Computed values

1. MFM capacitor at V = 0 (film: Pca21 Hf₀.₅Zr₀.₅O₂ (001), both electrodes: TiN (111) with Ti termination), 8 cation planes thick, ordered alloy, rock-salt TiN strained to fit the film, abrupt single-domain model, polarization counted from cubic fluorite, with 1 O removed for each outermost cation at its top interface, polarized away from the top interface: r²SCAN+rVV10 (remark: not checked against measurements; an energy is sensitive to spin; the film became distorted at an interface; the reference film became distorted at an interface; includes any change in the interface's reconstruction) energy relative to the stoichiometric interface (O₂ reference at 0 K, uncorrected) 5.74 eV per O removed